DFT results

formula & symmetry & theory & remark & result \\
\hline
ilmenite-type calcium stannate (01-12) with a Td-WTe2(001) overlayer & - & r2SCAN+rVV10 & this method failed a lab check: work of separation & work of separation 0.410 J/m² \\
cubic YIr2(111) with a trigonal titanium diselenide (0001) overlayer & - & r2SCAN+rVV10 & - & work of separation 2.14 J/m²; shortest distance across 2.32 Å; contact potential 1.99 eV \\
I4/mmm Ba2ZnN2(110) on P42/mnm MgF2(101), fit 2 & - & r2SCAN+rVV10 with HSE06 band edges & - & valence offset (film less substrate) 6.33 eV; conduction offset (film less substrate) -2.12 eV \\
Sr2ScO3 & Immm & r2SCAN & the crystal is unstable & energy given off on taking up solid Mg 1.43 eV per Mg atom \\
CaMg5Sb4 & P-3m1 & r2SCAN & - & formation energy -0.7 eV per atom \\
I4/mmm Gd2BiO2(101) on I41/a CaMoO4(001) & - & r2SCAN+rVV10 & this method failed a lab check: work of separation & work of separation 0.975 J/m² \\
hexagonal ScAl3C3(0001) with an orthorhombic Pd3Te2(010) overlayer & - & r2SCAN+rVV10 & this method failed a lab check: work of separation & work of separation 1.93 J/m² \\
AlNb on amorphous HfO2 & - & r2SCAN & a learned potential made the glass & work function of the parted electrode 4.11 eV; unrelaxed work of separation 2.17 J/m² \\
tetragonal manganese dioxide (100) covered by hexagonal NbAu2(10-10) & - & r2SCAN+rVV10 with HSE06 band edges & this method failed a lab check: a barrier's change between two metals on one substrate & electron barrier 0.175 eV; hole barrier 1.60 eV \\
orthorhombic palladium diselenide (001)/tetragonal AlInAs2(001) [zincblende (100)] junction & - & r2SCAN+rVV10 with HSE06 band edges & - & valence offset (film less substrate) -0.187 eV; conduction offset (film less substrate) -0.915 eV \\
tetragonal Ga2AsP(100) [zincblende (110)] with a cubic boron arsenide (110) overlayer & - & r2SCAN+rVV10 & - & work of separation 1.22 J/m²; shortest distance across 2.03 Å; interface dipole 0.209 eV \\
tetragonal magnesium fluoride (110) covered by bcc tantalum(110) & - & r2SCAN+rVV10 with HSE06 band edges & this method failed a lab check: a barrier's change between two metals on one substrate & electron barrier 2.65 eV; hole barrier 6.98 eV \\
tetragonal barium orthostannate (001) with a zircon-type calcium chromate (101) overlayer & - & r2SCAN+rVV10 & - & work of separation 0.831 J/m²; shortest distance across 2.19 Å; interface dipole 0.182 eV \\
rhombohedral RbNdSe2(10-14) with a fcc aluminum(110) overlayer & - & r2SCAN+rVV10 & - & shortest distance across 2.52 Å; interface dipole 1.13 eV \\
trigonal GST(0001) with a hexagonal pentatitanium trisilicide (0001) overlayer & - & r2SCAN+rVV10 & - & shortest distance across 2.76 Å; interface dipole -1.50 eV \\
tetragonal AlGaAs2(100) [zincblende (110)] with an indium monoselenide (0001) [P6_3/mmc] overlayer & - & r2SCAN+rVV10 & - & work of separation 0.199 J/m²; shortest distance across 3.45 Å; interface dipole -0.00472 eV \\
tetragonal tin dioxide (110) with a hexagonal PtSb(10-11) overlayer, fit 2 & - & r2SCAN+rVV10 & this method failed a lab check: work of separation & work of separation 1.37 J/m² \\
orthorhombic germanium monosulfide (100) with a hexagonal Pt2B(10-10) overlayer & - & r2SCAN+rVV10 & this method failed a lab check: work of separation & work of separation 1.03 J/m² \\
Ir3Ti gate on a-ZrO2 & - & r2SCAN with HSE06 band edges & a learned potential made the glass; doubtful & hole barrier 3.29 eV \\
trigonal tellurium(10-10)/cubic rubidium chloride (100) junction & - & r2SCAN+rVV10 with HSE06 band edges & - & valence offset (film less substrate) 2.77 eV; conduction offset (film less substrate) -3.11 eV \\
Fm-3m Al(111) on Fm-3m SrTe(100) & - & r2SCAN+rVV10 with HSE06 band edges & this method failed a lab check: a barrier's change between two metals on one substrate & electron barrier 0.815 eV; hole barrier 1.38 eV \\
tetragonal strontium disulfide (100) with a stannite silver zinc tin sulfide (110) overlayer & - & r2SCAN+rVV10 & - & work of separation 0.746 J/m²; shortest distance across 2.42 Å; interface dipole 0.663 eV \\
cubic indium phosphide (110) with a rhombohedral praseodymium aluminate (11-20) overlayer & - & r2SCAN+rVV10 & - & work of separation 0.874 J/m²; shortest distance across 2.16 Å; interface dipole -0.346 eV \\
hexagonal ruthenium(0001) with a body-centered tetragonal indium(110) overlayer, fit 2 & - & r2SCAN+rVV10 & - & work of separation 2.91 J/m²; shortest distance across 2.70 Å; contact potential -1.12 eV \\